When cubic Ag2GeLi [Fm-3m] is calculated with GGA-PBEsol, the DOS within ~0.2 eV of EF is 0.243 states/eV per atom, the average vF is 10.37 10⁵ m/s, the G_VRH is 27.27 GPa, the Young's modulus (Voigt–Reuss–Hill average) is 73.57 GPa, the c11 is 92.99 GPa and the c12 is 75.41 GPa.
We ran GGA-PBEsol on cubic Mg4O7Te [F-43m] ((001) plane strained biaxially by -3.6%) and found that its CBM effective mass is 0.30 m_0.